Calculated properties

When HfO8Ta3 (space group R-3) (under 4.5 GPa) is calculated with DFT (PBEsol), the V/N is 10.6 Å³ per atom.
We ran DFT (PBE) on GeInNaS4 (space group P63) (under 8 GPa) and found that its V/N is 24.0 Å³ per atom.